Computed values

Crystal & Symmetry & System & Functional & E$_{form}$ [eV atom⁻¹] \\
\hline
RbSc$_3$Ta$_2$Te$_2$O$_{16}$ & P2/c & - & DFT-r2SCAN & -2.6 \\
Mg$_2$GaPN$_4$ & Pmn2$_1$ & - & DFT-r2SCAN & -1.0 \\
Cs$_6$Pd$_3$C$_4$ & R$\bar{3}$ & - & DFT-r2SCAN & 0.0 \\
Ca$_9$CdO$_{10}$ & C2/m & - & DFT-r2SCAN & -3.0 \\
MnTiO$_4$ & Cmmm & - & r2SCANh & -2.6 \\
LiN$_3$O$_4$·2H$_2$O & C2/c & - & r2SCAN+rVV10 & -0.7 \\
KBiSe$_2$ & Fd$\bar{3}$m & - & r2SCAN+rVV10 & -0.9 \\
CuTiS$_2$ & R3m & no spin & DFT-r2SCAN & -1.1 \\
Ir$_2$Au$_4$Be$_2$Al & I4/mmm & - & DFT-r2SCAN & -0.4 \\
RhCd & Pm$\bar{3}$m & - & DFT-r2SCAN & -0.1 \\
BiSc(BO$_3$)$_2$ & R$\bar{3}$ & - & r2SCANh & -2.6 \\
NaPbNi2Te2 & P63/mmc & - & DFT-r2SCAN & -0.4 \\
TlCo$_3$S$_5$ & P2$_1$/m & - & r2SCAN+rVV10 & -0.5 \\
KBaGaTeO6 & F-43m & - & DFT-r2SCAN & -1.9 \\
Ti$_2$PSe$_2$ & P6$_3$/mmc & - & DFT-r2SCAN & -1.3 \\
Sr$_2$HgTe$_2$ & P4/nmm & - & r2SCAN+rVV10 & -1.5 \\
Na2Li7Sb3 & P-3m1 & - & optB86b-vdW & -0.6 \\
Cu2MnGeSe4 & Pmn21 & - & DFT-r2SCAN & -0.5 \\
Na$_2$Y$_3$AgTe$_6$ & C2/m & - & r2SCAN+rVV10 & -1.4 \\
BaSc$_8$As$_2$Se$_8$ & P2/m & - & DFT-r2SCAN & -1.9 \\
Sr$_2$CdTeO$_6$ & P2$_1$/c & - & r2SCAN+rVV10 & -2.2 \\
Zn$_5$O$_2$F$_6$ & P4$_3$32 & - & DFT-HSE06 & -2.2 \\
Sn$_2$TeI$_2$ & R$\bar{3}$m & - & rev-vdW-DF2 & -0.4 \\
B$_5$As$_4$P & R3m & - & HSE06+D3 & -0.2 \\